When CaMnO$_{2}$ (R$\bar{3}$m, no. 166) is calculated with r2SCAN+U, the magnetization M is 0.00 μB/atom.
We ran PBE on BaF$_{2}$ (I4/mmm, no. 139) and found that its magnetization M is 0.00 μB/atom.
We ran r2SCAN+rVV10 on PaOClF$_{2}$ (Pnma, no. 62) and found that its magnetization M is 0.00 μB/atom.
We ran r²SCAN on CaMnP2 (Amm2) and found that its magnetization M is 0.00 μB/atom.
We ran r²SCAN on Ba2SrMoO6 (R-3) and found that its magnetization M is 0.00 μB/atom.
When TlGaF$_{4}$ (P4/mbm, no. 127) is calculated with PBEsol, the magnetization M is 0.00 μB/atom.
We ran r²SCAN on MnGaAl (P4/mmm, no. 123) and found that its magnetization M is 0.00 μB/atom.
We ran optB86b-vdW on TlInSe$_{2}$ (Cmc2$_{1}$, no. 36) and found that its magnetization M is 0.00 μB/atom.
When MnWO4 (I41md) is calculated with r²SCAN, the magnetization M is 0.00 μB/atom.
When Na$_{2}$PdGe (P6$_{3}$/mmc, no. 194) is calculated with r²SCAN, the magnetization M is 0.00 μB/atom.
When CaAl2Si2-type BaMg$_{2}$As$_{2}$ is calculated with r2SCAN+rVV10, the magnetization M is 0.00 μB/atom.
When ZrCd$_{2}$Tl (P4/mmm, no. 123) is calculated with r²SCAN, the magnetization M is 0.00 μB/atom.